First-principles data

LiBH4 (F-43m) by PBE → V/N 8.4 A^3/atom
YRe3B4 (P6_3/m) by PBE → total magnetic moment per atom 0.00 μB per atom
CaFe4B4 (P4_2/n) by PBE → total magnetic moment per atom 0.00 μB per atom
ZrOs2 (P63/mmc) by r2SCAN → shear modulus of elasticity 97 GPa, tensile modulus 261 GPa